Calculated properties

monoclinic ordered Ga0.125Al0.875N (Cm), Sc-for-Ga substitution, ordered phase of the alloy by hybrid DFT (HSE06) => nearest-neighbour distance dNN of Sc (neighbour: N), charge 0 2.02 Å, off-center distance of the Sc dopant, charge state 0 0.07 Å